We ran r²SCAN+SOC on tetragonal ZnIn2 (I4/mcm) and found that its formation energy is 0.03 eV atom⁻¹.

We ran HSE06 hybrid DFT on tetragonal AgZn2GaSe4 (I-42m) (+2.4% uniaxial deformation along [110]) and found that its lowest zone-center optical phonon frequency (negative if imaginary) is 48.56 cm⁻¹.